At the HSE06 on r2SCAN geometries level, an O atom (bonded to 1 Ga and 2 Zn at 1.83 to 1.95 Å) in non-crystalline Ga-Zn oxide of metal composition Ga:Zn = 2:1 (defect-free, quenched sample 8) (remark: such values missed their lab check; a learned potential made the glass) shows a quadrupole coupling C_Q of ¹⁷O of 5.35 MHz.
At the HSE06 on r2SCAN geometries level, an O atom (bonded to 2 Ga and 2 Zn at 1.85 to 2.09 Å) in non-crystalline Ga-Zn oxide of metal composition Ga:Zn = 1:1 (defect-free, quenched sample 4) (remark: such values missed their lab check; a learned potential made the glass) shows a quadrupole coupling C_Q of ¹⁷O of -3.20 MHz.
At the HSE06 on r2SCAN geometries level, an O atom (bonded to 3 In and 1 Ga at 1.84 to 2.32 Å) in non-crystalline In-Ga oxide of metal composition In:Ga = 1:1 (defect-free, quenched sample 7) (remark: such values missed their lab check; a learned potential made the glass) shows a quadrupole coupling C_Q of ¹⁷O of -2.09 MHz.
According to HSE06 on r2SCAN geometries, an O atom (bonded to 2 Ga and 1 Zn at 1.84 to 1.94 Å) in amorphous 1:2:1 indium-gallium-zinc oxide (defect-free, quenched sample 5) (remark: such values missed their lab check; a learned potential made the glass) has a quadrupole coupling C_Q of ¹⁷O of 6.27 MHz.
At the r2SCAN level, an O atom (bonded to 4 Zn; 3.20 Å from the defect) at an O vacancy holding one H (charge +1; as H on metal; the missing O was bonded to 4 Zn; nearest metals Zn at 1.6 Å, Zn at 2.0 Å, Zn at 2.1 Å, Zn at 2.9 Å and Zn at 3.5 Å) in non-crystalline Ga-Zn oxide of metal composition Ga:Zn = 1:5 (remark: such values missed their lab check; a learned potential made the glass) shows a quadrupole coupling C_Q of ¹⁷O of 1.31 MHz and a field-gradient asymmetry η of 0.54.
At the HSE06 on r2SCAN geometries level, an O atom (bonded to 1 In, 2 Ga and 1 Zn; 2.98 Å from the defect) at interstitial H (charge -1; as H on metal; nearest metals Ga at 1.6 Å, In at 2.0 Å, Zn at 3.0 Å, Ga at 3.1 Å and In at 3.5 Å) in amorphous 2:3:1 indium-gallium-zinc oxide (remark: such values missed their lab check; a learned potential made the glass; usually not the lowest form at this charge; includes a lasting rearrangement of the glass) shows a quadrupole coupling C_Q of ¹⁷O of -3.71 MHz.
At the LAK on r2SCAN geometries level, an O atom (bonded to 3 Ga; 3.06 Å from the defect) at interstitial H (charge -1; as a hydroxyl; nearest metals Ga at 2.4 Å, Ga at 2.4 Å, Ga at 2.5 Å, In at 2.6 Å and Ga at 2.8 Å) in amorphous 1:4:1 indium-gallium-zinc oxide (remark: such values missed their lab check; a learned potential made the glass; metals trap two of the electrons, and in HSE06 such forms are almost never as stable as charge +1; includes a lasting rearrangement of the glass) shows a quadrupole coupling C_Q of ¹⁷O of 5.83 MHz.
According to r2SCAN, an O atom (bonded to 4 In; 2.69 Å from the defect) at interstitial H (charge -1; as H on metal; nearest metals In at 2.0 Å, In at 2.1 Å, In at 2.4 Å, In at 2.8 Å and In at 3.3 Å) in amorphous In2O3 (remark: such values missed their lab check; a learned potential made the glass; usually not the lowest form at this charge) has a quadrupole coupling C_Q of ¹⁷O of 3.30 MHz and a field-gradient asymmetry η of 0.18.
According to r2SCAN, an O atom (bonded to 1 In and 2 Ga at 1.86 to 2.24 Å) in amorphous 3:2:1 indium-gallium-zinc oxide (defect-free, quenched sample 5) (remark: such values missed their lab check; a learned potential made the glass) has a quadrupole coupling C_Q of ¹⁷O of 5.39 MHz and a field-gradient asymmetry η of 0.53.
According to r2SCAN, an O atom (bonded to 2 In and 1 Ga at 1.87 to 2.16 Å) in non-crystalline In-Ga oxide of metal composition In:Ga = 3:1 (defect-free, quenched sample 8) (remark: such values missed their lab check; a learned potential made the glass) has a quadrupole coupling C_Q of ¹⁷O of 4.21 MHz and a field-gradient asymmetry η of 0.68.
At the r2SCAN level, an O atom (bonded to 2 In and 1 Ga; 3.25 Å from the defect) at an O vacancy (charge 0; the missing O was bonded to 3 In; nearest metals In at 1.6 Å, In at 1.9 Å, In at 2.3 Å, In at 3.3 Å and In at 3.5 Å) in non-crystalline In-Ga oxide of metal composition In:Ga = 2:1 (remark: such values missed their lab check; a learned potential made the glass) shows a quadrupole coupling C_Q of ¹⁷O of 4.96 MHz and a field-gradient asymmetry η of 0.39.
According to HSE06 on r2SCAN geometries, an O atom (bonded to 3 Ga; 3.38 Å from the defect) at interstitial H (charge -1; as H on metal; nearest metals Ga at 1.6 Å, Ga at 1.8 Å, Ga at 2.9 Å, Ga at 3.1 Å and In at 3.2 Å) in non-crystalline In-Ga oxide of metal composition In:Ga = 1:2 (remark: such values missed their lab check; a learned potential made the glass; usually not the lowest form at this charge; includes a lasting rearrangement of the glass) has a quadrupole coupling C_Q of ¹⁷O of 6.37 MHz.
At the LAK on r2SCAN geometries level, an O atom (bonded to 2 In and 1 Zn; to 2 In and 2 Zn without the defect; 2.92 Å from the defect) at an O vacancy (charge 0; the missing O was bonded to 1 In, 1 Ga and 1 Zn; nearest metals Ga at 1.4 Å, Zn at 1.6 Å, In at 2.1 Å, Zn at 3.3 Å and Zn at 3.4 Å) in amorphous In-Ga-Zn oxide (In:Ga:Zn = 5:1:3) (remark: such values missed their lab check; a learned potential made the glass) shows a quadrupole coupling C_Q of ¹⁷O of 4.55 MHz.
At the LAK on r2SCAN geometries level, an O atom (bonded to 1 In and 3 Ga; 2.51 Å from the defect) at an O vacancy with one H 2.7 Å away (charge -1; as H on metal; the missing O was bonded to 1 In, 1 Ga and 1 Zn; the metals nearest to the vacant site are In at 1.3 Å, Ga at 1.6 Å, Zn at 2.7 Å, In at 3.1 Å and Ga at 3.4 Å) in amorphous InGaZnO4 quenched at 270 K/ps (remark: such values missed their lab check; a learned potential made the glass; metals trap two of the electrons, and in HSE06 such forms are almost never as stable as charge +1) shows a quadrupole coupling C_Q of ¹⁷O of -2.26 MHz.
According to r2SCAN, an O atom (bonded to 1 In and 3 Zn; 3.18 Å from the defect) at an O vacancy (charge +2; the missing O was bonded to 2 In and 2 Zn; nearest metals In at 2.2 Å, Zn at 2.2 Å, In at 2.3 Å, Zn at 2.8 Å and Zn at 3.4 Å) in non-crystalline In-Zn oxide of metal composition In:Zn = 1:2 (remark: such values missed their lab check; a learned potential made the glass; the sign means little, as η is near 1) has a quadrupole coupling C_Q of ¹⁷O of -2.27 MHz and a field-gradient asymmetry η of 0.96.
At the HSE06 on r2SCAN geometries level, an O atom (bonded to 2 Ga and 1 Zn; 3.24 Å from the defect) at an O vacancy (charge 0; the missing O was bonded to 2 Ga and 1 Zn; nearest metals Ga at 1.5 Å, Ga at 1.7 Å, Zn at 2.0 Å, Zn at 3.5 Å and Ga at 3.6 Å) in amorphous 1:1:2 indium-gallium-zinc oxide (remark: such values missed their lab check; a learned potential made the glass) shows a quadrupole coupling C_Q of ¹⁷O of 5.00 MHz.
At the HSE06 on r2SCAN geometries level, an O atom (bonded to 2 In and 2 Zn at 1.92 to 2.21 Å) in amorphous In-Ga-Zn oxide (In:Ga:Zn = 2:1:2) (defect-free, quenched sample 7) (remark: such values missed their lab check; a learned potential made the glass) shows a quadrupole coupling C_Q of ¹⁷O of -3.25 MHz.
At the r2SCAN level, an O atom (bonded to 3 In and 1 Zn at 2.06 to 2.24 Å) in amorphous 4:1:1 indium-gallium-zinc oxide (defect-free, quenched sample 7) (remark: such values missed their lab check; a learned potential made the glass) shows a quadrupole coupling C_Q of ¹⁷O of -2.89 MHz and a field-gradient asymmetry η of 0.42.
According to LAK on r2SCAN geometries, an O atom (bonded to 4 In; to 3 In without the defect; 3.44 Å from the defect) at an O vacancy holding one H (charge -1; as H on metal; the missing O was bonded to 3 In and 1 Zn; nearest metals In at 2.1 Å, In at 2.1 Å, Zn at 2.2 Å, In at 2.6 Å and Zn at 3.7 Å) in amorphous 10:1:1 indium-gallium-zinc oxide (remark: such values missed their lab check; a learned potential made the glass; it may ionize in a larger cell; metals trap two of the electrons, and in HSE06 such forms are almost never as stable as charge +1) has a quadrupole coupling C_Q of ¹⁷O of 3.97 MHz.
According to HSE06 on r2SCAN geometries, an O atom (bonded to 3 Ga at 1.88 to 1.96 Å) in non-crystalline In-Ga oxide of metal composition In:Ga = 1:5 (defect-free, quenched sample 8) (remark: such values missed their lab check; a learned potential made the glass) has a quadrupole coupling C_Q of ¹⁷O of 4.98 MHz.
According to HSE06 on r2SCAN geometries, an O atom (bonded to 4 Zn; 2.26 Å from the defect) at interstitial H (charge +1; as a hydroxyl; nearest metals Zn at 2.2 Å, Zn at 2.4 Å, Zn at 2.4 Å, Zn at 2.5 Å and Zn at 3.2 Å) in amorphous 2:1:3 indium-gallium-zinc oxide (remark: such values missed their lab check; a learned potential made the glass; includes a lasting rearrangement of the glass) has a quadrupole coupling C_Q of ¹⁷O of 3.22 MHz.
At the r2SCAN level, an O atom (bonded to 3 Ga; to 4 Ga without the defect; 2.61 Å from the defect) at interstitial H (charge -1; as H on metal; nearest metals Ga at 1.5 Å, Ga at 2.5 Å, Ga at 2.8 Å, Ga at 3.0 Å and Ga at 3.2 Å) in non-crystalline Ga2O3 (remark: such values missed their lab check; a learned potential made the glass; usually not the lowest form at this charge; includes a lasting rearrangement of the glass) shows a quadrupole coupling C_Q of ¹⁷O of 5.17 MHz and a field-gradient asymmetry η of 0.50.
At the r2SCAN level, an O atom (bonded to 2 In and 2 Zn; to 2 In and 1 Zn without the defect; 2.75 Å from the defect) at an O vacancy holding one H (charge -1; as H on metal; the missing O was bonded to 2 In and 2 Zn; nearest metals Zn at 2.0 Å, In at 2.0 Å, Zn at 2.2 Å, In at 2.4 Å and Zn at 3.1 Å) in amorphous 5:1:6 indium-gallium-zinc oxide (remark: such values missed their lab check; a learned potential made the glass; it may ionize in a larger cell; metals trap two of the electrons, and in HSE06 such forms are almost never as stable as charge +1) shows a quadrupole coupling C_Q of ¹⁷O of 3.41 MHz and a field-gradient asymmetry η of 0.39.
At the HSE06 on r2SCAN geometries level, an O atom (bonded to 3 In at 2.04 to 2.12 Å) (the lower in coupling of 2 such) in amorphous In-Zn oxide (In:Zn = 2:1) (defect-free, quenched sample 3) (remark: such values missed their lab check; a learned potential made the glass) shows a quadrupole coupling C_Q of ¹⁷O of 1.72 MHz.
At the HSE06 on r2SCAN geometries level, an O atom (bonded to 2 In and 2 Zn; 2.60 Å from the defect) at an O vacancy holding two H (charge 0; as two H on metals; the missing O was bonded to 2 In and 2 Zn; nearest metals In at 2.0 Å, Zn at 2.1 Å, Zn at 2.2 Å, In at 2.9 Å and Ga at 3.1 Å) in amorphous 1:1:4 indium-gallium-zinc oxide (remark: such values missed their lab check; a learned potential made the glass; the sign means little, as η is near 1) shows a quadrupole coupling C_Q of ¹⁷O of -2.70 MHz.
According to r2SCAN, an O atom (bonded to 4 Ga at 1.87 to 2.11 Å) in non-crystalline Ga-Zn oxide of metal composition Ga:Zn = 5:1 (defect-free, quenched sample 5) (remark: such values missed their lab check; a learned potential made the glass) has a quadrupole coupling C_Q of ¹⁷O of 2.66 MHz and a field-gradient asymmetry η of 0.40.
According to LAK on r2SCAN geometries, an O atom (bonded to 1 In and 2 Ga; 3.30 Å from the defect) at an O vacancy with one H 2.6 Å away (charge -1; as H on metal; the missing O was bonded to 3 In; the metals nearest to the vacant site are In at 1.7 Å, In at 1.8 Å, In at 2.3 Å, In at 3.1 Å and Ga at 3.4 Å) in amorphous 2:1:1 indium-gallium-zinc oxide (remark: such values missed their lab check; a learned potential made the glass; it may ionize in a larger cell; metals trap two of the electrons, and in HSE06 such forms are almost never as stable as charge +1) has a quadrupole coupling C_Q of ¹⁷O of 4.18 MHz.
At the HSE06 on r2SCAN geometries level, an O atom (bonded to 4 In at 2.12 to 2.39 Å) in non-crystalline In-Zn oxide of metal composition In:Zn = 5:1 (defect-free, quenched sample 3) (remark: such values missed their lab check; a learned potential made the glass; the sign means little, as η is near 1) shows a quadrupole coupling C_Q of ¹⁷O of 2.82 MHz.